Calculated properties

amorphous HfAl2O5, Sn on Hf's site; HSE (remark: this method failed its lab check; a learned potential made the glass; the carrier often lies away from the defect); std. dev. of the +1/0 charge transition level (above VBM, over sites) 0.23 eV